DFT results

DFT-PBEsol gives the band of the O-H stretch of weakly hydrogen-bonded OH bonded to Si (one mode per cell) at the reacting site before the step O-H* + Si(nPr)Cl3 → O-SiCl3* + C3H8 on α-cristobalite SiO$_{2}$(101) with a single-silanol density of 4.9 nm⁻² (1.6 nm² supercell) (remark: not checked against measurements; rough, from few k-points) an integrated IR absorption intensity per cell, summed over both in-plane polarisations of 540 km/mol.
r2SCAN+rVV10 predicts that the band of the P-H stretch of PH2 bonded to Si (2 modes per cell) at the reacting site after the step PH3(g) → PH2* + H* (at the two atoms of one dimer (bare Si and bare Si)) on (2×1) reconstruction of clean Si(001) (2.4 nm² supercell) (remark: not checked against measurements; this method's intensities are noisy on Si and Ge, and weak ones by twofold or more; the product may have lower forms) has a per-cell infrared absorption intensity for light polarized normal to the surface of 3.0 km/mol.
DFT-PBEsol predicts that the band of the bend of NH bonded to two Si (the higher in wavenumber of 2 such; 2 modes per cell) at the reacting site before the step N-H* + MoF6 → N-MoF5* + HF on β-Si3N4(0001) with 6.0 NH2 and 6.0 NH per nm² (1.5 nm² cell) (remark: not checked against measurements; rough, from few k-points) has an integrated IR absorption intensity per cell, summed over both in-plane polarisations of 430 km/mol.
DFT-PBEsol gives the band of the antisymmetric W-F stretch of F bonded to W (one mode per cell) at the reacting site after the step O-H* + WF6 → O-WF5* + HF on hydroxylated monoclinic HfO$_{2}$(-111) with terminal and bridging OH densities of 2.3 and 2.3 nm⁻² respectively (1.3 nm² supercell) (remark: not checked against measurements; the product may have lower forms) a per-cell infrared absorption intensity for light polarized normal to the surface of 0.3 km/mol.